DFT (r2SCAN) gives orthorhombic Al3Cu2FeZr2Sc (Amm2) a Sc 3d partial density of states at the Fermi level per eV per Sc atom of 0.66, a Zr 4d partial density of states at the Fermi level per eV per Zr atom of 0.82, a Fe 3d partial density of states at the Fermi level per eV per Fe atom of 1.00, a Cu 3d partial density of states at the Fermi level per eV per Cu atom of 0.11 and an Al 3p partial density of states at the Fermi level per eV per Al atom of 0.29.
DFT (r2SCAN) gives monoclinic Mg-Rh-Pd compound Mg8Rh2Pd (C2/m) a Rh 4d partial density of states at the Fermi level per eV per Rh atom of 0.33 and a Pd 4d partial density of states at the Fermi level per eV per Pd atom of 0.13.
DFT (r2SCAN) predicts that Ni2Pt6Al (P42/mnm) has a Ni 3d partial density of states at the Fermi level per eV per Ni atom of 0.97, a Pt 5d partial density of states at the Fermi level per eV per Pt atom of 0.53 and an Al 3p partial density of states at the Fermi level per eV per Al atom of 0.099.
DFT (r2SCAN) gives ScNbSi2 (P2/c) a Sc 3d partial density of states at the Fermi level per eV per Sc atom of 0.48, a Nb 4d partial density of states at the Fermi level per eV per Nb atom of 0.73 and a Si 3p partial density of states at the Fermi level per eV per Si atom of 0.093.
DFT (r2SCAN) predicts that Ag6Al (R-3) has an Ag 4d partial density of states at the Fermi level per eV per Ag atom of 0.047 and an Al 3p partial density of states at the Fermi level per eV per Al atom of 0.57.
DFT (r2SCAN) predicts that cubic Hf3PTe3 (I4132) has a Hf 5d partial density of states at the Fermi level per eV per Hf atom of 0.32, a P 3p partial density of states at the Fermi level per eV per P atom of 0.013, a Te 5s partial density of states at the Fermi level per eV per Te atom of 0.005 and a Te 5p partial density of states at the Fermi level per eV per Te atom of 0.095.
DFT (r2SCAN) predicts that tetragonal ScNi5P (scandium nickel phosphide) (P4/mmm) has a Sc 3d partial density of states at the Fermi level per eV per Sc atom of 0.074, a Ni 3d partial density of states at the Fermi level per eV per Ni atom of 0.27 and a P 3p partial density of states at the Fermi level per eV per P atom of 0.26.
DFT (r2SCAN) predicts that BaMg2Zn2Ge2 (R-3m) has a Ba 5d partial density of states at the Fermi level per eV per Ba atom of 0.53, a Zn 3d partial density of states at the Fermi level per eV per Zn atom of 0.007, a Ge 4s partial density of states at the Fermi level per eV per Ge atom of 0.018 and a Ge 4p partial density of states at the Fermi level per eV per Ge atom of 0.19.
DFT (r2SCAN) gives rhombohedral Ca-Ag-Bi compound CaAg9Bi2 (R-3m) a Ca 3d partial density of states at the Fermi level per eV per Ca atom of 0.36, an Ag 4d partial density of states at the Fermi level per eV per Ag atom of 0.039, a Bi 6s partial density of states at the Fermi level per eV per Bi atom of 0.021 and a Bi 6p partial density of states at the Fermi level per eV per Bi atom of 0.66.
r2SCAN+rVV10 predicts that rhombohedral GaY8P3Te4 (R-3m) has an Y 4d partial density of states at the Fermi level per eV per Y atom of 0.49, a Ga 4s partial density of states at the Fermi level per eV per Ga atom of 0.003, a Ga 4p partial density of states at the Fermi level per eV per Ga atom of 0.32, a P 3p partial density of states at the Fermi level per eV per P atom of 0.050, a Te 5s partial density of states at the Fermi level per eV per Te atom of 0.002 and a Te 5p partial density of states at the Fermi level per eV per Te atom of 0.081.
DFT (r2SCAN) gives tetragonal CdAg2GeO4 (I-4) an Ag 4d partial density of states at the Fermi level per eV per Ag atom of 0.028, a Cd 4d partial density of states at the Fermi level per eV per Cd atom of 0.004, a Ge 4s partial density of states at the Fermi level per eV per Ge atom of 0.001, a Ge 4p partial density of states at the Fermi level per eV per Ge atom of 0.00 and an O 2p partial density of states at the Fermi level per eV per O atom of 0.017.
DFT (r2SCAN) predicts that Ta13Mo3 (Amm2) has a Ta 5d partial density of states at the Fermi level per eV per Ta atom of 0.96 and a Mo 4d partial density of states at the Fermi level per eV per Mo atom of 0.75.
DFT (r2SCAN) gives tetragonal Sc-Pd-In compound ScPd9In2 (P4/mmm) a Sc 3d partial density of states at the Fermi level per eV per Sc atom of 0.35, a Pd 4d partial density of states at the Fermi level per eV per Pd atom of 0.68, an In 5s partial density of states at the Fermi level per eV per In atom of 0.17 and an In 5p partial density of states at the Fermi level per eV per In atom of 0.17.
DFT (r2SCAN) gives tetragonal Pd-Cu-Ag compound PdCu2Ag (P4/mmm) a Pd 4d partial density of states at the Fermi level per eV per Pd atom of 0.17, a Cu 3d partial density of states at the Fermi level per eV per Cu atom of 0.11 and an Ag 4d partial density of states at the Fermi level per eV per Ag atom of 0.047.
DFT (r2SCAN) predicts that hexagonal Zr4InSnN2 (zirconium indium tin nitride) (P-6m2) has a Zr 4d partial density of states at the Fermi level per eV per Zr atom of 0.67, an In 5s partial density of states at the Fermi level per eV per In atom of 0.021, an In 5p partial density of states at the Fermi level per eV per In atom of 0.20, a Sn 5s partial density of states at the Fermi level per eV per Sn atom of 0.028, a Sn 5p partial density of states at the Fermi level per eV per Sn atom of 0.20 and a N 2p partial density of states at the Fermi level per eV per N atom of 0.074.
DFT (r2SCAN) gives Ca2Pd4Sn3Ge (P-4m2) a Ca 3d partial density of states at the Fermi level per eV per Ca atom of 0.35, a Pd 4d partial density of states at the Fermi level per eV per Pd atom of 0.25, a Sn 5s partial density of states at the Fermi level per eV per Sn atom of 0.048, a Sn 5p partial density of states at the Fermi level per eV per Sn atom of 0.53, a Ge 4s partial density of states at the Fermi level per eV per Ge atom of 0.076 and a Ge 4p partial density of states at the Fermi level per eV per Ge atom of 0.43.
DFT (r2SCAN) predicts that tetragonal Y-Pt-Ag-Al compound Y2Pt4AgAl3 (P-4m2) has an Y 4d partial density of states at the Fermi level per eV per Y atom of 0.75, a Pt 5d partial density of states at the Fermi level per eV per Pt atom of 0.18, an Ag 4d partial density of states at the Fermi level per eV per Ag atom of 0.066 and an Al 3p partial density of states at the Fermi level per eV per Al atom of 0.43.
DFT (r2SCAN) gives monoclinic Mn2Zr2Si2C (C2/m) a Zr 4d partial density of states at the Fermi level per eV per Zr atom of 0.48, a Mn 3d partial density of states at the Fermi level per eV per Mn atom of 0.82, a Si 3p partial density of states at the Fermi level per eV per Si atom of 0.11 and a C 2p partial density of states at the Fermi level per eV per C atom of 0.12.
DFT (r2SCAN) predicts that tetragonal ordered Hf4.5Ti0.5In (P4/mmm) has a Hf 5d partial density of states at the Fermi level per eV per Hf atom of 0.83, a Ti 3d partial density of states at the Fermi level per eV per Ti atom of 1.03, an In 5s partial density of states at the Fermi level per eV per In atom of 0.033 and an In 5p partial density of states at the Fermi level per eV per In atom of 0.32.
DFT (r2SCAN) gives cubic Sc-Mg-Rh-Ga compound ScMgRhGa (F-43m) a Sc 3d partial density of states at the Fermi level per eV per Sc atom of 0.67, a Rh 4d partial density of states at the Fermi level per eV per Rh atom of 0.53, a Ga 4s partial density of states at the Fermi level per eV per Ga atom of 0.067 and a Ga 4p partial density of states at the Fermi level per eV per Ga atom of 0.38.
DFT (r2SCAN) predicts that orthorhombic Y-W-Fe-Co compound YWFe6Co5 (Imm2) has an Y 4d partial density of states at the Fermi level per eV per Y atom of 0.23, a W 5d partial density of states at the Fermi level per eV per W atom of 0.91, a Fe 3d partial density of states at the Fermi level per eV per Fe atom of 0.43 and a Co 3d partial density of states at the Fermi level per eV per Co atom of 0.76.
DFT (r2SCAN) gives tetragonal Ir5Sc2SiB2 (P4/mbm) a Sc 3d partial density of states at the Fermi level per eV per Sc atom of 0.11, an Ir 5d partial density of states at the Fermi level per eV per Ir atom of 0.29, a Si 3p partial density of states at the Fermi level per eV per Si atom of 0.11 and a B 2p partial density of states at the Fermi level per eV per B atom of 0.076.
DFT (r2SCAN) gives monoclinic Mn-Fe-Co compound Mn6Fe2Co (P21/m) a Mn 3d partial density of states at the Fermi level per eV per Mn atom of 0.35, a Fe 3d partial density of states at the Fermi level per eV per Fe atom of 0.62 and a Co 3d partial density of states at the Fermi level per eV per Co atom of 0.34.
DFT (r2SCAN) gives Rb4LiCd3F12 (Im-3m) a Cd 4d partial density of states at the Fermi level per eV per Cd atom of 0.39 and a F 2p partial density of states at the Fermi level per eV per F atom of 0.36.